Simulation summary

## Zr₂Ti₃N₅ [I4/mmm, #139], +0.75% (001) biaxial strain
r2SCAN results
density of states within about 0.2 eV of the Fermi level: 0.417 states/eV per atom

## bcc Ni, under 5 GPa pressure
LDA results
density of states within about 0.2 eV of the Fermi level: 1.778 states/eV per atom
mean Fermi velocity: 2.988 10⁵ m/s

## beta-Sn [I4₁/amd, #141]
PBE results
density of states within about 0.2 eV of the Fermi level: 0.482 states/eV per atom
mean Fermi velocity: 12.67 10⁵ m/s

## WPI, 2D slab, both in-plane lattice constants changed by +3%
PBE results
remark: doubtful
density of states within about 0.2 eV of the Fermi level: 0.408 states/eV per atom

## Cd₃SeTe₂ [P-3m1, #164], under 4.5 GPa pressure
PBEsol results
density of states within about 0.2 eV of the Fermi level: 0.333 states/eV per atom

## InSbSe3 [R3m], at 8 GPa
PBEsol results
density of states within about 0.2 eV of the Fermi level: 0.368 states/eV per atom

## 1T-PtSe2 [P-3m1], -1% uniaxial strain along [0001]
rev-vdW-DF2 results
density of states within about 0.2 eV of the Fermi level: 0.220 states/eV per atom
mean Fermi velocity: 4.152 10⁵ m/s
energy relative to the unstrained cell: 0.227 meV/atom
uniaxial stress, positive in tension: -0.329 GPa

## InAlBi₂ [Pmm2, #25], with the lattice vectors of InAlSb₂
RPBE results
density of states within about 0.2 eV of the Fermi level: 0.432 states/eV per atom
mean Fermi velocity: 9.540 10⁵ m/s

## HfIn₃N₄ [Pm-3m, #221]
PBEsol results
density of states within about 0.2 eV of the Fermi level: 0.258 states/eV per atom
shear modulus (Hill average): 67.86 GPa
Young's modulus (Hill average): 181.1 GPa
elastic constant C11: 299.1 GPa
elastic constant C12: 123.5 GPa
elastic constant C44: 57.08 GPa

## NaYAsBr [P4/mmm, #123], -2% (001) biaxial strain
LDA results
remark: doubtful
density of states within about 0.2 eV of the Fermi level: 0.036 states/eV per atom

## Co₃NiFe₄ [Im-3m, #229], ε_[001] = -3%, uniaxial
PBE results
density of states within about 0.2 eV of the Fermi level: 1.028 states/eV per atom
spin polarisation near the Fermi level: -70.81 %
largest spin moment on one atom: 2.768 μB
energy relative to the unstrained cell: 1.987 meV/atom
uniaxial stress, positive in tension: -2.364 GPa

## In2GaTe2Se [P3m1], -4.5% biaxial strain in the (0001) plane
r2SCAN results
density of states within about 0.2 eV of the Fermi level: 0.388 states/eV per atom

## SbS₂F [P4₂/mmc, #131]
PBEsol results
density of states within about 0.2 eV of the Fermi level: 0.760 states/eV per atom

## Ag₂Cu₃AuSn₂ [Pm, #6], with the lattice vectors of Ag₂Cu₃NiSn₂
r2SCAN results
density of states within about 0.2 eV of the Fermi level: 0.222 states/eV per atom

## Ti2Te3S, sheet
LDA results
density of states within about 0.2 eV of the Fermi level: 0.649 states/eV per atom

## Ti₃CN₂ [P-3m1, #164]
LDA results
density of states within about 0.2 eV of the Fermi level: 0.371 states/eV per atom